Simulation summary

Calculations on Mn2Ir2Ni5 in C2/m with MACE-MPA-0 (machine-learned potential) yield a volume of 12.2 Å³/atom.
Calculations on the Hf4MoGe3 (100) surface in I4/mcm (10.4 Å thick film) with GGA-PBEsol yield a surface energy of 2.25 J/m2.
With r²SCAN, we obtain for V substituting for Ti (12-fold site) in Ti6MnP2 in P31m (1 in 18) a substitution energy of -0.03 eV.
Calculations on Mg3ScZr2 in C2/m with HISS yield a density of states within about 0.4 eV of the Fermi level of 0.708 states/eV per atom.
Calculations on In6Al2PtO8 in Fm-3m with HISS+SOC yield a computed band gap of 2.41 eV.
With GGA-PBEsol, we obtain for a (10-10)-oriented film of Sc3As2S (approximately 10 Å thick, {211} in cubic notation, with erbium replacing the outermost scandium) a mean distance to the nearest neighbour of 2.633 Å, a height between the outermost atoms of 8.865 Å and a distance from a replaced site to the nearest atom of the rest of the film of 2.629 Å.
With PET-OMat-S (machine-learned potential), we obtain for a neutral missing Pb atom (site 4 of 6) in Pb6SnSSe6 in Cm (42-atom supercell, referenced to the pure elements) a formation energy of 1.28 eV.
Calculations on Cd2SnGePSb3 in P1 with r²SCAN yield a mean distance from Ge to its 4 nearest neighbours of 2.587 Å.
Calculations on ScHf6N8 in Fm-3m with r²SCAN (remark: doubtful) yield a density of states within about 0.4 eV of the Fermi level of 0.164 states/eV per atom.
With r²SCAN+rVV10, we obtain for the Sc2FeC2 (010) surface in C2/m (9.2 Å thick film) a net magnetic moment of 0.46 μB/atom.
With GGA-PBEsol, we obtain for a Ge atom occupying a Sb lattice site in B2PSb in R3m (1 in every 7 substituted) a computed gap between filled and empty levels of 0.000 eV.
With HSE12+SOC, we obtain for the (10-10) surface of Ba2MgF6 in P-3m1 (19.9 Å film) an ionization energy of 7.70 eV.
With PET-OMAD-S (machine-learned potential), we obtain for Sc12Ir2TeSe3 in P-6 a volume of 19.9 Å³/atom.
Calculations on the (10-10) surface of BaRh2In in R-3m (4.0 Å film) with r²SCAN yield a work function of 3.06 eV.
Calculations on a neutral Zr-on-Nb antisite in Zr4NbN4 in I4/m (36-atom cell, from the pure elements) with r²SCAN+rVV10 (remark: doubtful: it includes the strain energy of another functional's geometry) yield a formation energy of -0.64 eV.
Calculations on TaTi3Mo2 in P4/mmm with GGA-PBEsol yield an elastic constant C33 of 213.1 GPa, an elastic constant C44 of 23.17 GPa, a Poisson's ratio (Hill average) of 0.393, a longitudinal speed of sound in a polycrystal of 4.903 km/s, a transverse speed of sound in a polycrystal of 2.061 km/s and an elastic Debye temperature of 274.3 K.